Simulation summary

compound, case, theory, remark, binding energy per atom relative to free atoms (positive = bound) [eV]
"a 4-atom Pt cluster on a free monolayer of MoS2, with one top S in 16 missing", "lowest form found, unreacted with the surface", HSE06+D3(BJ)//r²SCAN+rVV10, the same calculation in r2SCAN+rVV10 missed its lab check, 4.38